DFT results

Task: estimate the GGA-PBE result for TiW₂Re [No. 225].
Answer: density ρ 16.01 g cm⁻³, energy relative to the most stable decomposition products 37 meV atom⁻¹, atomisation energy per atom 7.64 eV atom⁻¹ and density of states at the Fermi level 0.42 per eV per atom